Simulation summary

[SevenNet-l3i5+D3(BJ) (machine-learned potential)] InGaPSb [R3m]: atomic volume = 27 Å³/atom
[PET-MAD-S 1.6+D3(BJ) (machine-learned potential)] HfZrTi2S4Se4 [C2/m], at 2 gigapascals: atomic volume = 21 Å³/atom
[MEAM (force field)] CoPd2 [Immm]: atomic volume = 13 Å³/atom
[vdW-DF] NaLiZnO2 [P3m1], uniaxial [0001] strain of -2.4%: atomic volume = 11 Å³/atom